Crystal, Space group, Theory, Result
Fe2PaVO8, "I-4m2, No. 119", r2SCAN+U shifted to the HSE06 gap, refractive index at long wavelengths 2.54; electronic permittivity 6.45; refractive index at 589 nm 2.86; birefringence at long wavelengths 0.127; birefringence at 589 nm 0.189; onset of direct absorption at 1 per μm 2.17 eV
MgHf5Ru6, "Immm, No. 71", r2SCAN, permittivity at 633 nm (ε1) 8.0; permittivity at 633 nm (ε2) 22
AcAl2AmO6, "P42/ncm, No. 138", r2SCAN shifted to the HSE06 gap, calculated onset above band gap 0.39 eV; onset of direct absorption at 10 per μm 2.97 eV; direct absorption at 589 nm 0.00 per μm; efficiency of an ideal solar cell 0.5 μm thick by direct absorption 5.0 %
NaCeAu2P2, P-3m1, r2SCAN, mean Bader basin volume (Na) 9.2 Å³; mean Bader basin volume (Ce) 19.7 Å³; mean Bader basin volume (Au) 25.9 Å³; mean Bader basin volume (P) 23.0 Å³
La2Ru2Ge, "C2/c, No. 15", r2SCAN, calculated band gap 0.0 eV
TlCuZrSe3, "Cmcm, No. 63", r2SCAN, volume 24 Å³/atom
CsNiScF6, "Imma, No. 74", HSE06, sizes of the largest moments within atomic spheres (Ni) 1.76 μB
Cs2TlPCl6, "Fm-3m, No. 225", r2SCAN+rVV10, nearest neighbours (P–Cl) 2.41 Å; nearest neighbours (Tl–Cl) 2.95 Å; nearest neighbours (Cs–Cl) 3.80 Å
BiCu(PO4)2, "P21/m, No. 11", r2SCAN+U, net magnetic moment 0.0 μB/atom
Y2CoMnO6, P21/c, r2SCAN+U, "electrons per atom (filled shells, Y 4d) 1.2; band centre from the valence band top (filled shells, Y 4d) -3.47 eV; electrons per atom (filled shells, Co 3d) 7.1; band centre from the valence band top (filled shells, Co 3d) -2.70 eV; electrons per atom (filled shells, Mn 3d) 4.8; band centre from the valence band top (filled shells, Mn 3d) -4.22 eV"
NaLuPd2F8, "I422, No. 97", r2SCAN, volume 13 Å³/atom
NaCaUCl6, "P-31c, No. 163", r2SCAN+U, electron mass (in the ab plane) 3.1 m_e; electron mass (along c) 5.0 m_e